Simulation summary

Within DFT-r2SCAN, TiNb5N3 (Cm) is found to have an electron-phonon resistivity at 300 K of 27.3 μΩ cm.
Within DFT-r2SCAN, Ta$_5$Sn (Cmmm) is found to have an electron-phonon resistivity at 300 K of 39.2 μΩ cm.